Simulation summary

| compound | space group | system | method | remark | result |
|---|---|---|---|---|---|
| SiC | No. 186 | Li occupying an interstitial site at a (3,1)-type single Shockley fault lying in the (0001) plane, 4H host, Zhdanov sequence running toward the Si-terminated surface, +1 charge state, energy zero at its ground-state bulk site on the polar SF's lower-energy side | r2SCAN (VASP) | not checked against measurements; uncertain by about 0.005 eV from the potential step across the fault | relative defect energy ΔE at a site neighbouring 4 C, 0.3 Å from the fault mid-plane on the cation-face side 0.060 eV; E_site (0.3 Å from the fault midplane toward the anion face, neighbors: 4 Si + 6 C) 1.454 eV; site energy at 2.2 Å from the fault center toward the anion face, next to 4 C 0.015 eV; relative defect energy ΔE at a site neighbouring 3 C, 2.7 Å from the fault mid-plane on the cation-face side 0.244 eV; E_site (2.8 Å from the fault midplane toward the anion face, neighbors: 4 Si + 6 C) 1.405 eV; site energy at 4.9 Å from the fault center toward the anion face, next to 3 C 0.187 eV |
| GaAs | No. 216 | Zr_Ga at the (111) CTB, rotation twin, charge state +1, relative to the same bulk site on the lower-energy side of the polar boundary | PBEsol on rescaled r2SCAN geometries (VASP) | not checked against measurements; uncertain by about 0.005 eV from the potential step across the fault | relative energy of the site in a hexagonally stacked layer 1.2 Å from the fault centre towards the anion-terminated face -0.098 eV; site energy at 2.0 Å from the fault center toward the cation face (cubic stacking) -0.088 eV |